When YBiO2S [P3m1] is calculated with r2SCAN shifted to the HSE06 gap, the refractive index at long wavelengths is 2.54, the electronic permittivity is 6.44, the refractive index at 589 nm is 2.68, the birefringence at long wavelengths is 0.065, the birefringence at 589 nm is 0.076 and the Abbe number is 14.
When TaFe₃Ra₃Si₂O₁₄ [P321, No. 150] is calculated with r2SCAN+U shifted to the HSE06 gap, the refractive index at long wavelengths is 1.87, the electronic permittivity is 3.51, the refractive index at 589 nm is 1.91, the birefringence at long wavelengths is 0.056, the birefringence at 589 nm is 0.065 and the Abbe number is 28.